Calculated properties

Task: estimate the LDA (VWN) result for YPd5Ga (#123).
Answer: density of states within about 0.4 eV of the Fermi level 0.465 states/eV per atom

Q: What does r2SCAN+D3(BJ)-ATM give for Si incorporated on the Zn sublattice (Si_Zn) (12-fold site) in Zr3Zn3N (#227) (1 in every 12 substituted)?
A: The density of states within about 0.4 eV of the Fermi level is 0.576 states/eV per atom.

Q: What does PBEsol give for Sb substituting for Ir in Nb3Ir (Pm-3n) (1 in 8)?
A: The density of states within about 0.4 eV of the Fermi level is 0.800 states/eV per atom.

Task: estimate the r2SCAN result for neutral O in an interstitial position (O_i) in Ti2WCu (#123) (32 atoms per supercell).
Answer: density of states within about 0.4 eV of the Fermi level 0.865 states/eV per atom

Q: What does r2SCAN give for Cd substituting for In in Y6RuIn2 (P31m) (1 in 6)?
A: The density of states within about 0.4 eV of the Fermi level is 1.131 states/eV per atom.

Task: estimate the rVV10 result for neutral Ga on the Bi site (Ga_Bi) in BiGaSnTe (#160) (28 atoms per supercell).
Answer: density of states within about 0.4 eV of the Fermi level 0.207 states/eV per atom

Q: What does PBEsol give for Mn4Fe3CoAl4 (#107)?
A: The density of states within about 0.4 eV of the Fermi level is 0.863 states/eV per atom, the spin polarisation near the Fermi level is 7.90 %, the shear modulus (Hill average) is 116.2 GPa, the Young's modulus (Hill average) is 289.9 GPa, the highest zone-centre vibration of the computed cell is 388.6 cm⁻¹ and the largest spin moment on one atom is 1.950 μB.

Q: What does LDA (VWN) give for Mg substituting for Sc in ScRhPt2 (P4/mmm) (1 in 8)?
A: The density of states within about 0.4 eV of the Fermi level is 0.819 states/eV per atom.

Q: What does HSE06 give for Ba incorporated on the La sublattice (Ba_La) in MgLaRhGe2 (#119) (1 in every 5 substituted)?
A: The density of states within about 0.4 eV of the Fermi level is 0.411 states/eV per atom.

Q: What does HSE06 give for Fe incorporated on the Ru sublattice (Fe_Ru) (site 1 of 2) in Ba4LaRu3O12 (#12) (1 in every 6 substituted)?
A: The density of states within about 0.4 eV of the Fermi level is 0.015 states/eV per atom, the net spin moment of the cell is 12 μB and the largest spin moment on one atom is 1.779 μB.

Q: What does LDA give for BiAs3 (R-3m)?
A: The density of states within about 0.4 eV of the Fermi level is 0.229 states/eV per atom.

Q: What does HSE06 give for Fe incorporated on the Ru sublattice (Fe_Ru) in RuB (#71) (25% Fe doping)?
A: The density of states within about 0.4 eV of the Fermi level is 0.265 states/eV per atom.

Task: estimate the r2SCAN result for a neutral vacancy on the Pt sublattice (V_Pt) (site 2 of 5) in HfMn3Pt12 (#123) (32 atoms per supercell).
Answer: density of states within about 0.4 eV of the Fermi level 0.670 states/eV per atom, spin polarisation near the Fermi level 10.88 % and largest spin moment on one atom 4.211 μB

Q: What does GFN1-xTB (tight binding) give for Se substituting for S (site 2 of 2) in HfZr3S6 (C2/m) (1 in 18) (remark: doubtful: the cells may differ in a second way, such as a distortion that only some of them made, so their differences needn't come from the stated change)?
A: The density of states within about 0.4 eV of the Fermi level is 1.899 states/eV per atom.

Q: What does PBEsol give for a neutral vacancy on the Cu sublattice (V_Cu) in Ba4Mg2RhCu (#187) (32 atoms per supercell)?
A: The density of states within about 0.4 eV of the Fermi level is 0.890 states/eV per atom.

Task: estimate the MS0 result for a neutral vacancy on the Ce sublattice (V_Ce) in CeNi2P2 (#139) (25 atoms per supercell) (remark: doubtful: the average over energy may be far from the value at the Fermi level itself, and can even change the other way).
Answer: density of states within about 0.4 eV of the Fermi level 0.927 states/eV per atom